First-principles data

Within r2SCAN+SOC, a La2SnSe5(100) slab (space group Pbam) (12.1 Å film) (remark: doubtful: it includes the strain energy of another functional's geometry) is found to have a surface energy of 0.37 J m⁻². a MgScNi(001) slab (space group Cmcm) (9.4 Å film) was studied in mBEEF (remark: doubtful: it includes the strain energy of another functional's geometry), where its surface energy equals 1.33 J m⁻². Within AM05, a Pd2NiAu(11-20) slab (space group R-3m) (6.9 Å film) (remark: doubtful: it includes the strain energy of another functional's geometry) is found to have a surface energy of 1.86 J m⁻². The (100) surface of Mg3ZnAl (space group C2/m) (10.4 Å film) was studied in DFT-r2SCAN, where its surface energy equals 0.68 J m⁻². Within DFT-PBEsol, a HfGeSe(100) slab (space group P4/nmm) (3.7 Å film) is found to have a surface energy of 0.96 J m⁻². a LaPd8In2(010) slab (space group P-1) (12.3 Å film) was studied in r2SCAN+SOC (remark: doubtful: it includes the strain energy of another functional's geometry), where its surface energy equals 1.31 J m⁻². The (11-20) surface of In2AlN3 (space group P-3m1) (7.9 Å film) was studied in DFT-PBEsol, where its surface energy equals 1.82 J m⁻². Within PET-OMAD-S (machine-learned potential), the (100) surface of Y2AuSi2 (space group P4/mbm) (10.2 Å film) is found to have a surface energy of 1.34 J m⁻².